DFT results

PW6B95-D3(BJ)//ωB97X-D3(BJ) run on gas-phase activation of SiH4 by Rh(Me-amd)(CO)2 to give the oxidative addition product RhH(Me-amd)(SiH3)(CO)2, Me-amd: N,N'-dimethylacetamidinate (remark: the same calculation in ωB97M-V missed its lab check on transition metals' reaction enthalpies) finished: reaction enthalpy at 298 K = -0.3 kJ/mol
rev-vdW-DF2//PBE0-D3(BJ) run on gas-phase reaction Al(CH2CHCH2)Cl2 → AlHCl2 + CH2CCH2 (remark: not checked against measurements) finished: reaction enthalpy at 298 K = 151.9 kJ/mol